crystal	system	functional	remark	result
NH2/NH-terminated amorphous Si3N4 (4.3 NH2/nm², 4.3 NH/nm²)	reaction [C2H3O2]* + MoO2(acac)2 → acac* + [C2H3O2]MoO2(acac) (MoO2(acac)2 = bis(acetylacetonato)dioxomolybdenum) at a full inhibitor layer of acetic acid (bound by AcOH + NH2* → C2H3O2* + NH3; 4.3 per nm²), less one molecule per cell,, slab cell with a surface area of 1.16 nm²	HSE06-D3(BJ)//r2SCAN+rVV10	not checked against measurements; its edge-sharing tetrahedra may be unusually reactive; one patch of a glass that a learned potential made; the slab has a lower form	reaction energy (from the separated reactants to the separated products) 0.47 eV
baddeleyite-type HfO2	interstitial Mo, M_tot = 1 μ_B at q = +3, M_tot = 2 μ_B at q = +2, metastable state at q = +2	r²SCAN	a lower electronic state was found; such values missed their lab check	emission width at 0 K (electron capture at charge +3) 0.43 eV